Crystal, Space group, System, experiment, Functional, Remark, Result
ordered Mg0.75Zn0.25O, Pmm2, "fluorine incorporated on the oxygen sublattice (site 3 of 4), 1 in 16", -, SevenNet-0 (machine-learned potential), -, energy of substitution 0.34 eV
TiSiC2, P3m1, "(11-20) surface, 4.9 Å film", -, RPBE, -, conduction band minimum below the vacuum level 3.65 eV
MgSn5O6, Pm, "sheet, 2 layers", -, PBE+D3(BJ), -, calculated minimum direct energy gap 1.750 eV
ordered InTe0.5Se0.5, P6_3mc, "freestanding sheet, 1 layer", -, HSE06@PBE, doubtful, VBM depth below vacuum 5.71 eV
L12 AuAg3, -, "(111) face, 9.6 Å film", -, PBE+D4, doubtful: it includes the strain energy of another functional's geometry, γ_surf 1.28 J/m2
HfZr2CN2, Fmm2, -, -, PBEsol, "doubtful: the k-mesh, or the interpolation on it, may be too coarse", N(E) within ~0.4 eV of E_F 0.245 states/eV per atom
elemental silver, C2/m, "substitutional platinum dopant, 6.25% Pt", -, revPBE, -, N(E) within ~0.4 eV of E_F 0.277 states/eV per atom
In2Bi, P6_3/mmc, -, -, PBEsol, -, N(E) within ~0.4 eV of E_F 0.442 states/eV per atom
VPtS4, P-3m1, "iron incorporated on the platinum sublattice, 1 in 4", -, LDA, -, N(E) within ~0.4 eV of E_F 0.607 states/eV per atom; spin polarization near E_F 17.41 %; net spin magnetization integrated over the cell 5.468 Bohr magnetons; maximum local spin moment 1.422 Bohr magnetons
Al3As2PO12, C2, -, -, MACE-MPA-0+D3(BJ) (machine-learned potential), -, polycrystalline shear wave velocity 3.049 km/s; Debye temperature derived from elastic moduli 418.0 K
Nb2W2Mo, I4/mmm, "Hf substituting for Nb, 25% Hf", -, r²SCAN, -, N(E) within ~0.4 eV of E_F 0.648 states/eV per atom
Sn3S4Se2, -, "Cl substituting for S (site 2 of 4) in a sheet, 1 in 12", -, PBE, doubtful, E_vac − E_F 5.27 eV
Ga2AlN3, I-4m2, "neutral gallium-on-aluminum antisite defect, 30-atom cell", -, PBEsol, -, mean outward relaxation of the nearest neighbours around the defect 0.048 Å; maximum host-atom displacement 0.048 Å
LiCuO2, C2/m, "(100) surface, 7.5 Å film", -, HSEsol, "doubtful: the step to a band edge, which was taken from another method's bands, may not hold here", conduction band minimum below the vacuum level 5.46 eV
TaNbC2, P4/mmm, -, -, PET-OMat-S (machine-learned potential), -, "Hill-averaged shear modulus G_H 167.2 GPa; VRH Young's modulus 423.3 GPa; energy of mixing ΔE_mix (reference states: TaC and NbC, both in space group Fm-3m) -2.468 meV/atom"
TaMoSSe3, P3m1, -, -, PBE+D3(BJ), -, lattice parameter along the a axis 3.323 Å; c 12.48 Å
Cd2ZnCl6, C2/m, "freestanding sheet, 1 layer", -, PBE+D3(BJ), -, enthalpy of formation -1.16 eV/atom
TiSi2O6, C2, "erbium incorporated on the titanium sublattice, 1 in 4", -, PBEsol, -, net spin magnetization integrated over the cell 4 Bohr magnetons; maximum local spin moment 3.063 Bohr magnetons
lithium hydrogen sulfide, Pmc2_1, "phosphorus incorporated on the sulfur sublattice (site 1 of 2), 1 in 8", -, PBEsol, -, net spin magnetization integrated over the cell 1 Bohr magnetons; maximum local spin moment 0.283 Bohr magnetons
galena (lead sulphide), -, "(001) face, 11.8 Å film", PbS (Fm-3m): ionisation energy 5 eV (photoemission threshold), HSEsol, -, VBM depth below vacuum 4.81 eV
Ti2N2O, Cc, -, -, MACE-MPA-0 (machine-learned potential), without LO-TO splitting, highest phonon wavenumber at q = 0 (without LO–TO splitting) 743 cm⁻¹
LaNi2Ge2, I4/mmm, "(100) face, 8.3 Å film", -, LDA, -, E_vac − E_F 4.17 eV
RuCoNiGe6, Imm2, "(110) surface, 6.6 Å film", -, PBEsol, -, E_vac − E_F 4.73 eV
B2CTe, R3m, -, -, rVV10, -, N(E) within ~0.4 eV of E_F 0.213 states/eV per atom